the reaction SiH3CH3* → CH3* + SiH3* on Ni/Si-terminated NiSi(111) precovered with 1.9 Me-amd per nm², 1.54 nm² cell, Me-amd: N,N'-dimethylacetamidinate by harmonic transition-state theory on RPBE//rev-vdW-DF2 (remark: the barrier may be too high, as the path starts above the reactants' lowest state; the layer rearranges into a higher form than its reference, and a lower one may exist; the search may have missed a lower arrangement of the layer; only an estimate, as no saddle converged; the reactant is unbound in this method, so this means little) => decadic logarithm of the forward rate coefficient in s⁻¹ at 200 °C -6.1, decadic logarithm of the forward rate coefficient in s⁻¹ at 300 °C -3.1, decadic logarithm of the forward rate coefficient in s⁻¹ at 400 °C -1.0